{"formula": "MgCdTe2", "sg": "C2/m", "case": "(010) surface, 10.5 Å film", "xc": "DFT (r2SCAN)", "remark": "doubtful", "density of states within about 0.2 eV of the Fermi energy [states/eV per atom]": 0.135}
{"formula": "TaAu₅ (010) surface", "sg": "No. 38", "case": "slab thickness = 8.4 Å", "xc": "DFT-LDA", "remark": "doubtful: the cells may differ in a second way, such as a distortion that only some of them made, so their differences needn't come from the stated change", "density of states within about 0.2 eV of the Fermi energy [states/eV per atom]": 0.460}
{"formula": "Ti₂NiP (100) surface", "sg": "No. 11", "case": "slab thickness = 9.1 Å", "xc": "r²SCAN+rVV10", "density of states within about 0.2 eV of the Fermi energy [states/eV per atom]": 0.973}
{"formula": "FeCo₄Al₃", "sg": "No. 123", "xc": "DFT (r2SCAN)", "density of states within about 0.2 eV of the Fermi energy [states/eV per atom]": 0.246, "spin polarization near the Fermi level [%]": 42.43, "Hill shear modulus [GPa]": 128.8, "Young's modulus E in the Hill approximation [GPa]": 315.5, "single-crystal elastic constant C11 [GPa]": 331.6, "single-crystal elastic constant C12 [GPa]": 116.2}